Calculated properties

We ran PBE0-D3(BJ) on r²SCAN+rVV10 geometries on one Ne atom in ZrO2 in the amorphous state (lowest-energy solute site in one amorphous cell, centred 2.28 Å from the nearest atom of the solute-free host, minimum solute–host separation r(Ne–O) = 2.48 Å) (remark: not checked against measurements; a learned potential made the glass) and found that its solution energy (from the free gas, negative if bound) is 0.45 eV.
We ran ωB97M-V//r²SCAN+rVV10 on AlMe3 adsorbed on amorphous SiO2 with 4.1 F per nm² (intact molecule, surface coverage 0.69 nm^-2) (remark: not checked against measurements; one small patch, and a learned potential made the glass; the surface is metastable, as it has a lower form; at best metastable, as a reacted form is lower in r2SCAN+rVV10) and found that its adsorption energy (against half a free Al2Me6 molecule) is -0.12 eV.
When the reaction of [SnF5(OH)]²⁻ with HF in water to give [SnF6]²⁻ and H2O is calculated with ωB97M-V/SMD//B3LYP-D4 with 12 explicit outer waters (remark: not checked against measurements, and ωB97M-V/SMD's mean absolute error on binding constants is 1.8 log units), the log10 of the equilibrium constant at 25 °C is 2.9 and the standard Gibbs energy of reaction at 25 °C is -16.8 kJ/mol.
We ran a mean-field microkinetic model on rev-vdW-DF2 (worse than guessing on published processes) on two-step (AB) thermal ALD of Ir on single-crystal Ir(111), A = IrCl(CO)3, B = O2 (doses: 10 Pa for 2 s then 100 Pa for 10 s, with 5 s purges) (remark: this model missed its lab check; the model has no sink for the precursor's carbon, so any that stays limits growth; by-products leave only because the model's crowding weakens their binding; unlimited, CVD-like growth from an endless supply of gas) and found that its net Ir growth per cycle (300 °C) is 46 atoms/nm².
When one Ca atom on a perfect, vacancy-free 1T-HfSe2 ML sheet (freestanding) is calculated with r²SCAN+rVV10 (remark: not checked against measurements; may not be converged), the barrier to pass through the sheet from where it lands is 4.52 eV.
We ran r²SCAN ΔSCF on r²SCAN+rVV10 geometries on a surface Al atom (bonded to 3 O, and to I of the adsorbate; 0.4 Å above the adsorbate-free surface's top heavy atom; one of 3 alike) beside reacted TiI4 (split into I3Ti (on Al and O) and I (on Al)) on pristine α-Al2O3(0001) (adsorbed at an areal density of 0.73/nm²) (remark: its lab check passed, but had no case like this; its calibration, in a metal, may not carry over; other products may be lower) and found that its core-level Al 2p3/2 binding energy (from the vacuum level of the adsorbate-free surface, calibrated to one measured line) is 78.98 eV.
We ran PBEsol on r²SCAN+rVV10 geometries on a free-standing (001) film of 7 cation layers cut from α-PbO2-type (Pbcn) TiO2 (indexed on a 4.5 × 5.5 × 4.9 Å cell, bare) (remark: not checked against measurements; these methods wrongly put other TiO2 phases below rutile) and found that its energy relative to the bulk rutile (P42/mnm) phase is 246.2 meV per cation and its energy of the crystal that it was cut from relative to the bulk rutile (P42/mnm) phase is -23.0 meV per cation.
When near-interface N vacancy in Si2N2O/Si(001) (1.4 Å into the amorphous Si2N2O from interface 1, total charge +2, reaction: H in the N vacancy → the vacancy + H on a nearby anion) is calculated with r²SCAN + transition-state theory with a kT/h prefactor (remark: one path at one site in one model; the products have a lower arrangement; not checked against measurements), the log10 of the zero-point-corrected reverse rate per second (at 125 °C) is 7.9 and the log10 of the zero-point-corrected reverse rate per second (at 400 °C) is 10.2.